Calculated properties

Within HSE06, USn [Pm-3m] is found to have a V/N of 27 A^3/atom.

Within LDA, tetragonal Ga2AuRh4Fe [P4/mmm] (under biaxial strain of +3% in the (001) plane, other dimensions fixed) is found to have a magnetic moment of 0.5 μB per atom.

palmierite-type Nb2Ba3O8 was studied in HSE06+BSE, where its electron–hole binding energy of the lowest direct excitonic state equals 1.136 eV, its lowest bright exciton energy equals 5.216 eV and its 589 nm refractive index with excitonic contributions included equals 1.984.

Within MACE-MPA-0 (machine-learned potential), rhombohedral Sr3Sb2O8 [R-3m] is found to have a V/N of 16 A^3/atom.